Calculated properties

ωB97M-V/SMD//B3LYP-D4 gives the aqueous cleavage of the Si-O bond of Si(OH)3-OGe(OH)3 (a cluster model of SiGe's oxide) by F⁻ (3 further explicit waters, etchant at 1 mol/L, associative path) (remark: this method missed its lab check) a reactant complex (RC) electronic energy relative to infinitely separated reactants of -88.7 kJ mol⁻¹, an electronic energy of the Si–F bond-forming first transition state with respect to the separated reactants of -54.9 kJ mol⁻¹, an E_elec rel. to isolated reactants (INT, adduct) of -83.9 kJ mol⁻¹, a relative electronic energy of TS2 (Si-O scission, separated reactants as zero) of -37.0 kJ mol⁻¹ and an E_el(product complex) − E_el(separated reactants) of -64.1 kJ mol⁻¹. rev-vdW-DF2//r²SCAN+rVV10 gives the etch step *AlF + HF(g) → *AlF-F + H (on 1 O) (HF splitting its H-F bond; once the site has reacted with 1 HF) on bare alpha-Al₂O₃(0001) (1.37 nm² cell) (remark: not checked against measurements; a barrierless path may exist) an activation barrier relative to the adsorbed state of 0.57 eV, a TS energy relative to separated reactants of -0.09 eV and a reverse activation energy of 0.19 eV. ωB97M-V/SMD//B3LYP-D4 gives the splitting in aqueous solution, by the F⁻ anion with the NH₄⁺ cation, of the Si–N bond in the SiF₃-NHSiH₃ cluster used to model silicon nitride (3 further explicit waters, etchant at 1 mol/L, its parts already together, associative path) (remark: this method missed its lab check; the change with temperature is unreliable; ωB97M-V's Si-N barriers are far below those from measured etch rates) a Gibbs free energy of activation ΔG‡ at 80 °C for the greatest climb from the reactants or any previously reached minimum of 38.9 kJ mol⁻¹ and a log₁₀(k_TST/s⁻¹) per bond (80 °C, [preassociated etchant] = 1 M) of 7.1. r²SCAN+rVV10 gives the reaction SiH4(g) → SiH3* + H* (dissociative adsorption) at two neighbouring rebonded atoms at a step's foot (bare Si and bare Si) on stepped silicon (001)-(2×1) surface, rebonded SB edge structure, all other surface sites capped by H (4.73 nm² cell) (remark: this method missed its lab check on barriers) an activation barrier relative to the adsorbed state of 0.12 eV, a transition state energy with respect to the isolated reactants of -0.09 eV, a reverse activation energy of 2.40 eV and an E_a,overall (largest energy increase from any state to a later one) of 0.12 eV.